Al4Au2Hf3 [No. 12]
functional: r²SCAN
bare Drude plasma energy: 3.60 eV
lowest unscreened intraband plasma energy over electric-field directions: 2.80 eV
lowest volume plasmon energy Ep: 15.60 eV
absorptance averaged over the solar spectrum in the opaque limit: 46 %
daylight transmittance of a 10 nm film: 25 %
hyperbolic window width: 0.00 eV

Al4GaIn3Ba2 [No. 115]
functional: r²SCAN
reflectivity at 450 nm: 64 %
reflectivity at 550 nm: 60 %
reflectivity at 633 nm: 58 %
reflectivity at 650 nm: 58 %

C17H15N3S2 [No. 2]
functional: r2SCAN+rVV10
average Bader volume of C: 10.3 Å³
average Bader volume of H: 6.3 Å³
average Bader volume of N: 13.0 Å³
average Bader volume of S: 28.4 Å³

Co3Zn2O8 [No. 2]
functional: r2SCAN+U
hydrostatic pressure coefficient of the energy gap: -6.9 meV/GPa
calculated slope of Eg versus the natural logarithm of volume: 1.13 eV
calculated slope of the minimum direct gap vs. ln(V/V0): 0.89 eV
logarithmic derivative of the magnetic moment with respect to volume: 0.84
bulk modulus: 164 GPa